Computed values

Within PBEsol, the neutral Zr self-interstitial in ZrY2P3 (I4/mmm) (30-site supercell) (remark: doubtful: the average over energy may be far from the value at the Fermi level itself, and can even change the other way) is found to have a density of states within about 0.4 eV of the Fermi level of 0.331 states/eV per atom.

Vanadium at the Mn position in Pd9Mn2Y (P4/mmm) (1/4 substitution) was studied in r2SCAN (remark: not the ground state), where its density of states within about 0.4 eV of the Fermi level equals 0.770 states/eV per atom, its spin polarisation near the Fermi level equals 2.74 %, its net spin moment of the cell equals 15.7 μB and its largest spin moment on one atom equals 4.318 μB.

The neutral Ga self-interstitial in GaBa2Si3 (Fmmm) (24-site supercell) was studied in HSE06, where its density of states within about 0.4 eV of the Fermi level equals 0.433 states/eV per atom.

Within r2SCAN+SOC, a neutral vacancy on the Pt sublattice (next to 6 Pt and 6 Rh) in Pt5Rh3 (C2) (32-site supercell) is found to have a density of states within about 0.4 eV of the Fermi level of 1.413 states/eV per atom.

Ir2Zr2Ca (Fmmm) was studied in HSE06, where its density of states within about 0.4 eV of the Fermi level equals 0.528 states/eV per atom.

Within HSE06, Cu at the Pt position in Pt2RuNb (P4/mmm) (12.5% Cu doping) is found to have a density of states within about 0.4 eV of the Fermi level of 0.366 states/eV per atom.

Within PBEsol, the neutral Ti self-interstitial in Co5Ti6 (Cmmm) (33-site supercell) is found to have a density of states within about 0.4 eV of the Fermi level of 1.117 states/eV per atom.

Within PBEsol, Sc4CS3 (Cmmm) is found to have a density of states within about 0.4 eV of the Fermi level of 0.317 states/eV per atom.

A neutral vacancy on the Sc sublattice (8-fold site) in Sc3Si5 (P1) (32-site supercell) was studied in PBEsol, where its density of states within about 0.4 eV of the Fermi level equals 0.364 states/eV per atom.

SrYO (C2/m) was studied in HISS, where its density of states within about 0.4 eV of the Fermi level equals 0.533 states/eV per atom.

Sn substituting for Ta in Zr2TaRh (P4/mmm) (1 in 8) was studied in r2SCAN+SOC, where its density of states within about 0.4 eV of the Fermi level equals 0.849 states/eV per atom.

Au at the vanadium position in CV2 (P-3m1) (1/18 substitution) was studied in HSE06, where its density of states within about 0.4 eV of the Fermi level equals 0.319 states/eV per atom.

Ta at the Y position in ThSi2-type yttrium disilicide (1/10 substitution) was studied in PBEsol, where its density of states within about 0.4 eV of the Fermi level equals 0.431 states/eV per atom.

A neutral Nb vacancy (site 5 of 5) in TaNb14Mo (P4/mmm) (32-atom cell) was studied in HSE06, where its density of states within about 0.4 eV of the Fermi level equals 0.997 states/eV per atom.

A neutral Al-on-Cu antisite defect (site 2 of 4) in AlCu2Ag2 (P3m1) (40-site supercell) was studied in r2SCAN, where its density of states within about 0.4 eV of the Fermi level equals 0.257 states/eV per atom.

Within PBEsol, Ag at the Co position in D019 Co3Mo (P6_3/mmc) (1/18 substitution) is found to have a density of states within about 0.4 eV of the Fermi level of 0.945 states/eV per atom, a spin polarisation near the Fermi level of -2.74 %, a net spin moment of the cell of 3.744 μB and a largest spin moment on one atom of 0.347 μB.

Within LDA, Nb2Ta3N5 (P-6m2) is found to have a density of states within about 0.4 eV of the Fermi level of 0.129 states/eV per atom.

Bi at the Sn position in SnZnY (P6_3/mmc) (1/12 substitution) was studied in N12, where its density of states within about 0.4 eV of the Fermi level equals 0.259 states/eV per atom.

Within PBEsol, Al2Cu2PtPd3 (Fmm2) is found to have a density of states within about 0.4 eV of the Fermi level of 0.264 states/eV per atom, a shear modulus (Hill average) of 68.24 GPa, a Young's modulus (Hill average) of 182.9 GPa, a highest zone-centre vibration of the computed cell of 343.0 cm⁻¹, an energy of mixing from Pt2CuAl and Pd2CuAl in the Pmmm structure of -5.669 meV/atom and a Poisson's ratio (Hill average) of 0.340.

Within r2SCAN+SOC, a neutral Nb-on-Ti antisite (site 2 of 2) in Ti4NbMo3C4 (R3m) (24-atom cell) is found to have a density of states within about 0.4 eV of the Fermi level of 0.708 states/eV per atom.

Within r2SCAN, a neutral Mg vacancy (site 4 of 5) in Mg14AgIn (P4/mmm) (32-atom cell) is found to have a density of states within about 0.4 eV of the Fermi level of 0.422 states/eV per atom.

A neutral vacancy on the Sn sublattice in Bi2SnCd (I-42d) (32-site supercell) was studied in SOGGA, where its density of states within about 0.4 eV of the Fermi level equals 0.466 states/eV per atom.

Co2HfB2 (I4/mmm) was studied in rev-vdW-DF2, where its density of states within about 0.4 eV of the Fermi level equals 0.458 states/eV per atom.

Hg substituting for Au in Ca2AuCuP2 (P-6m2) (1 in 4) was studied in LDA, where its density of states within about 0.4 eV of the Fermi level equals 0.325 states/eV per atom.